First-principles data

SrScBS₄ (P2₁/m, no. 11) by r2SCAN → n(Sc 3d) per atom summed over filled states 1.5, n(B 2p) per atom summed over filled states 2.3, n(S 3p) per atom summed over filled states 4.8, occupied S 3p band center relative to the valence band maximum -2.86 eV